{"compound": "the product complex of the gas-phase ligand exchange Ir(acac)(cod) + AlI3 → Ir(cod)I + Al(acac)I2", "system": "singlet; acac: acetylacetonate, cod: 1,5-cyclooctadiene", "method": "ωB97X-D3(BJ)", "Ir-O internuclear distance for the bond broken in going from reactants to products [Å]": 3.46, "iridium-oxygen bond order from Mayer analysis for the bond that the reaction breaks": 0.00, "Al-I internuclear distance for the bond broken in going from reactants to products [Å]": 3.12, "aluminum-iodine bond order from Mayer analysis for the bond that the reaction breaks": 0.21, "separation of the iridium and iodine atoms between which the reaction forms a bond [Å]": 2.60, "Mayer bond order (MBO) of the Ir–I bond created during the reaction": 0.78}
{"compound": "Ir(OH)₃F₃ + H₂O → Ir(OH)₄F₂ + HF (gas-phase protonolysis)", "method": "ωB97X-D3(BJ)", "Ir–O internuclear separation for the new bond in the first-listed product [Å]": 1.89, "Mayer bond order of the new Ir-O bond in the first product": 1.07, "Hirshfeld partial charge on the Ir atom of the first product [e]": 0.74, "r(H–F) for the bond formed in the second product [Å]": 0.93, "Mayer's bond order for the new hydrogen-fluorine bond in the second-listed product": 0.97}
{"compound": "the reactant complex of the gas-phase protolysis Ir(acac)(cod) + (CH3)2NNH2 → Ir(CH3N(CH3)NH)(cod) + Hacac", "system": "singlet; Hacac: acetylacetone (enol), acac: acetylacetonate, cod: 1,5-cyclooctadiene", "method": "ωB97X-D3(BJ)", "Ir-O internuclear distance for the bond broken in going from reactants to products [Å]": 2.08, "iridium-oxygen bond order from Mayer analysis for the bond that the reaction breaks": 0.65, "H-N internuclear distance for the bond broken in going from reactants to products [Å]": 1.02, "hydrogen-nitrogen bond order from Mayer analysis for the bond that the reaction breaks": 0.98, "separation of the iridium and nitrogen atoms between which the reaction forms a bond [Å]": 2.37, "Mayer bond order (MBO) of the Ir–N bond created during the reaction": 0.24}